PtGe2O6 (P42/mnm)
functional: DFT-HSE06
computed band gap: 3.46 eV

ThNH (Pnma)
functional: r²SCANh
computed band gap: 3.27 eV

Ca2YSbO6 (P21/c)
functional: DFT-HSE06
computed band gap: 5.83 eV

Tl2CuNiFeS4 (P4222)
functional: HSE06+D3
computed band gap: 1.22 eV

Co2PtS3 (P42/mmc)
functional: r²SCAN+rVV10
computed band gap: 0.62 eV

chromium(III) oxide chloride (Pmmn)
functional: r²SCAN+rVV10
computed band gap: 1.55 eV
observed: band gap 2.8 eV

LaPdAuInSn (P4/nmm)
functional: DFT-PBE
computed band gap: 0.00 eV

Li2Zn3O4 (P-4m2)
functional: DFT-r2SCAN
computed band gap: 1.90 eV

chalcopyrite silver gallium diselenide
functional: r²SCAN+D4
computed band gap: 0.88 eV
observed: band gap 1.8 eV (chalcopyrite, 298 K)

vanadium dioxide fluoride (Cc)
functional: r²SCAN+U+rVV10
computed band gap: 2.27 eV

KY2SbTe2 (P-3m1)
functional: DFT-HSE06
computed band gap: 0.80 eV

KPrS2 (R-3m)
functional: DFT-HSE06
remark: 4f levels left out
computed band gap: 3.09 eV